The recoil ejection of H2O from the surface of hydroxylated monoclinic HfO$_2$(-111) surface carrying 2.3 terminal and 2.3 bridging OH per nm², modified by 0.8 added HCl per nm² (H$_2$O launched as a whole along the outward normal, its O having 1 bond to surface Hf and lying 0.59 Å below the outermost atom, 1.31 nm² surface cell, T = 0 K) was studied in r²SCAN molecular dynamics (remark: not checked against measurements; may be off, as the trajectory didn't conserve energy well), where its est. post-escape outward K.E. of H$_2$O (recoil energy 1.709 eV) equals 0.09 eV.